Computed values

low-density a-InGaZnO4 model with ρ = 5.53 g·cm⁻³, O atom (neighbours Ga at 1.85 Å (which has 5 O), Ga at 1.87 Å (4 O), In at 2.19 Å (5 O)), defect-free, melt-quenched sample 5
functional: HSE06 ΔSCF on r2SCAN geometries
remark: not checked against measurements; a learned potential made the glass
O 1s core-level binding energy shift relative to the O average in the defect-free film: -0.18 eV